Computed values

hexafluoroacetylacetone (enol) adsorbed on bare Cu(111), coverage 1.14 × 10¹⁴ cm⁻², molecular state by vdW-DF2 -> shortest bond from adsorbate C to surface Cu 2.19 Å